{"compound": "InAl3N4", "space_group": "P3m1", "method": "GGA-PBEsol", "lattice constant a [angstrom]": 3.207, "unit-cell parameter c [angstrom]": 10.46}
{"compound": "beta-nickel diarsenide", "system": "(001)-oriented surface, 7.1 Å thick", "method": "r²SCAN", "γ_surf [J m⁻²]": 1.16}
{"compound": "Ge3STe2", "space_group": "#8", "method": "SevenNet-0 (machine-learned potential)", "remark": "doubtful: it relaxed to a cell whose proportions differ from the given one's by over 8%", "formation energy per atom [eV atom⁻¹]": -0.14}
{"compound": "TiNbSr2O6", "space_group": "#123", "system": "neutral vacant O site (Va_O) (next to 2 Nb), 30-site supercell", "method": "r²SCAN", "DOS within ~0.4 eV of EF [states/eV per atom]": 0.267}
{"compound": "B27 titanium monosilicide", "system": "(100)-oriented surface, 9.7 Å thick", "method": "PET-OMAD-S (machine-learned potential)", "γ_surf [J m⁻²]": 2.50}
{"compound": "MnFeNi", "space_group": "P3m1", "system": "(11-20) surface, 4.9 Å film", "method": "GGA-PBEsol", "remark": "doubtful", "γ_surf [J m⁻²]": 3.24}
{"compound": "sodium gallate", "space_group": "#166", "system": "neutral vacant O site (Va_O), pure-element reservoirs, 28-atom supercell", "method": "GGA-PBEsol", "ΔEf [eV]": 5.34}
{"compound": "Mo7Ti", "space_group": "#65", "system": "Ta dopant on a Ti site (Ta_Ti), sublattice concentration 1/4", "method": "GGA-PBEsol", "DOS within ~0.4 eV of EF [states/eV per atom]": 0.535}
{"compound": "Sn2TiHfO8", "space_group": "#44", "method": "MACE-MPA-0+D3(BJ) (machine-learned potential)", "shear sound speed (polycrystalline) [km s⁻¹]": 3.626, "Debye temperature derived from elastic moduli [K]": 527.0}
{"compound": "Pt2GeSi", "space_group": "Pmn21", "method": "GGA-PBEsol", "volume [Å³ per atom]": 15.5}
{"compound": "MnFeCo", "space_group": "Fmm2", "system": "(100) surface, 6.8 Å film", "method": "GGA-PBEsol", "remark": "doubtful", "DOS within ~0.2 eV of EF [states/eV per atom]": 1.388, "degree of spin polarisation around EF [%]": -3.27, "largest on-site spin moment [μB]": 3.673}
{"compound": "Ru4LaP12", "space_group": "#204", "system": "Ir dopant on a Ru site (Ir_Ru), sublattice concentration 1/8", "method": "SCAN", "remark": "doubtful: it includes the strain energy of another functional's geometry", "energy of substitution [eV]": -1.21}
{"compound": "CuCo", "system": "(11-20)-oriented film, ~7 Å thick", "method": "GGA-PBEsol", "workfunction [eV]": 4.54}
{"compound": "EuY2Se4", "space_group": "I-42d", "system": "neutral Eu vacancy, 28-atom cell", "method": "GGA-PBE", "theoretical largest spacing between adjacent energy levels near the Fermi level [eV]": 1.475, "theoretical occupied-unoccupied gap [eV]": 0.000}
{"compound": "beta-LiAl", "space_group": "Fd-3m", "system": "(110) surface, 8.9 Å film", "method": "LDA", "remark": "doubtful: it includes the strain energy of another functional's geometry", "γ_surf [J m⁻²]": 0.88}
{"compound": "chromium", "space_group": "#229", "system": "(111)-oriented surface, 6.5 Å thick", "measured": "Cr (bcc, Im-3m): mean surface energy = 2.2 J/m²", "method": "PET-OMat-S (machine-learned potential)", "γ_surf [J m⁻²]": 3.61}